Compound & Space group & Case & Theory & Remark & Result \\
\hline
MoAl & P4/nmm & - & SevenNet-l3i5 (machine-learned potential) & - & Voigt–Reuss–Hill shear modulus 48.00 GPa; VRH-averaged elastic modulus E 130.9 GPa; single-crystal elastic constant C11 213.4 GPa; single-crystal elastic constant C12 156.6 GPa; single-crystal elastic constant C13 126.9 GPa; single-crystal elastic constant C33 195.9 GPa \\
Zr₅Al₃ & I4/mcm & (101) slab, 12.0 Å thick & DFT-PBEsol & - & specific surface energy 1.8 J m-2 \\
BaPd₂Sb₂ & P4/nmm & (100) slab, 4.7 Å thick & r2SCAN+SOC & doubtful: it includes the strain energy of another functional's geometry & specific surface energy 0.6 J m-2 \\
Cu2AlGaSe2Te2 & C2 & - & DFT-PBEsol & - & V/N 24 Å^3/atom \\